DFT results

## Ag₂CdGeS₄ (space group I4̄2m)
hybrid DFT (HSE06) results
remark: doubtful: it includes the strain energy of another functional's geometry
heat of formation: -0.4 eV/atom

## Sr2Li2SiGe (space group P4mm)
DFT-LDA results
heat of formation: -0.5 eV/atom